Computed values

Compound	Symmetry	Case	Functional	Result
Bi2SbAsS6Se2	No. 1	-	PET-MAD-S 1.6 (machine-learned potential)	ΔEf -0.16 eV/atom
La5KS8	No. 82	-	DFT-r2SCAN	ΔEf -2.44 eV/atom
Fe2TeSeS2	No. 6	P = 8 GPa	WC	N(E) within ~0.2 eV of EF 0.148 states/eV per atom
Mn3Si (trimanganese silicide)	No. 223	P = 8 GPa	DFT (LDA)	net magnetization 0.27 μB/atom